First-principles data

According to r2SCAN+rVV10, the band of the O-C stretch of CH3 bonded to O (the higher in wavenumber of 2 such; 2 modes per cell) at the reacting site after the step Hf-O-H* + Ti(OMe)4 → Hf-O-Ti(OMe)3* + MeOH (earlier: HfCl4 binds at O-H and loses Cl as HCl, then H2O replaces the grafted group's Cl with OH, releasing HCl (three times)) on Q³ α-cristobalite SiO2(101) surface (4.9 SiOH nm⁻²) (1.6 nm² cell) (remark: the product may have lower forms) has a mean length of the stretching bonds of 1.404 Å, a Cartesian force constant between the bond's two atoms (along the bond) of 21.4 eV/Å² and a share of the named motion in the band of 64 %.